Calculated properties

[GGA-PBEsol] Ni on the Ru site at the coincidence interface between RuAl(110) and Ta-terminated TaN(0001) in the WC structure, one impurity atom per 1.51 nm², near-coincidence match of 6:10 surface cells, in-plane rotation 24.7°, misfit accommodated by straining TaN 1.6% and -0.5% (remark: not checked against measurements; an idealized interface, with no sites tried inside the TaN): segregation energy from a substitutional site in bulk RuAl (negative if bound) (most stable site) = 0.00 eV